First-principles data

When gaseous WI2⁻ (sextet, anion of: tungsten diiodide) is calculated with ωB97M-V//ωB97X-D3(BJ), the E_elec(S = 3/2) − E_elec(S = 5/2) is 0.41 eV. When the aqueous protolysis reaction [Ga(H2O)6]³⁺ ⇄ [Ga(OH)(H2O)5]²⁺ + H⁺ is calculated with r2SCAN-D4/SMD//B3LYP-D4 with no outer waters and a literature proton hydration energy (remark: the same calculation in ωB97M-V/SMD missed its lab check; the method's mean absolute error on like measurements is 4.0 log units), the −log K_a at 25 °C is -3.3. When tetrakis(ethylmethylamido)hafnium adsorbed on a full inhibitor layer of (dimethylamino)trimethylsilane (bound by SiMe3(NMe2) + H* → SiC3H9* + C2H7N; 2.5 per nm²) on a-HfO2 with an OH site density of 6.7 sites/nm² (cell footprint 1.19 nm², gas pressure set to 10 Pa) is calculated with transition-state theory on ωB97M-V//r2SCAN+rVV10 (remark: not checked against measurements; one patch of a glass that a learned potential made; with estimated vibrations), the common logarithm of the fraction of sites occupied by the intact molecule at equilibrium at 250 °C, disregarding reactions is -6.6. When Ru(CH2CHCHCH2)(PhEt) adsorbed on Ru(0001) precovered with 7.5 NH per nm² (1.59 nm² cell, PhEt: ethylbenzene) is calculated with rev-vdW-DF2 (remark: this method missed its lab check on clean surfaces), the E_ads (negative if bound) is -1.09 eV and the coverage-induced change in adsorption energy from the clean surface (positive if weaker) is 2.29 eV. We ran transition-state theory on r2SCAN on r2SCAN+rVV10 geometries on one He atom in densified a-SiO2 (remark: not checked against measurements; the glass is a bond-switching model; uncertain by an order of magnitude or more; a real film may be far more permeable) and found that its median log10 gas permeability over 5 cells (mol·m⁻¹·s⁻¹·Pa⁻¹, dilute limit, 25 °C) is -22.9, its median log10 gas permeability over 5 cells (mol·m⁻¹·s⁻¹·Pa⁻¹, dilute limit, 200 °C) is -19.3, its median log10 gas permeability over 5 cells (mol·m⁻¹·s⁻¹·Pa⁻¹, dilute limit, 400 °C) is -17.5 and its median log10 gas permeability over 5 cells (mol·m⁻¹·s⁻¹·Pa⁻¹, dilute limit, 900 °C) is -15.7. When a polar orthorhombic HfO2(111) thin film (space group Pca2_1) with vanadium-terminated VN(111) top and bottom electrodes shorted together (film thickness 6 cation planes, misfit strain taken up by rock-salt VN, sharp interfaces, no domain walls, P measured from cubic fluorite) is calculated with LDA on r2SCAN+rVV10 geometries (remark: the same calculation in HSE06 missed its lab check; the electrode is strained by up to 7.3%; an electrode reconstructed), the E_C − E_F at the interface that the polarisation points away from is 1.11 eV, the Schottky barrier for electrons Φ_Bn (P toward the contact) is 1.25 eV, the hole barrier height for polarization directed away from the interface is 3.18 eV and the Schottky barrier for holes Φ_Bp (P toward the contact) is 3.04 eV. We ran DFT (r2SCAN) on O at the coincidence interface of Cu(111) with Ta-terminated trigonal Ta2N(0001) (one solute atom per 0.72 nm², matched at 13:9 surface cells, rotated by 13.9°, Ta2N strained by -1.2% and -1.2%) (remark: this method missed its lab check; an idealized interface, with no sites tried inside the Ta2N; the conductor would break within itself first) and found that its solute-induced change in the work of separation per solute atom in the Rice-Wang model, solute on the Cu side after fracture (negative = embrittling) is 0.66 eV and its change in ideal work of separation per area, solute remaining on the Cu surface is 0.15 J m-2. We ran r2SCAN+rVV10 on the removal of one surface atom as H2O(g) on initially bare bixbyite Y2O3(111), after adsorbing 9.3 HF per nm² (1.94 nm² cell) (remark: not checked against measurements; a rebuilt layer, which a real surface needn't reach; an upper bound) and found that its ΔE_rem (minimum over sites found, any ligands supplied by the surface) is 0.84 eV.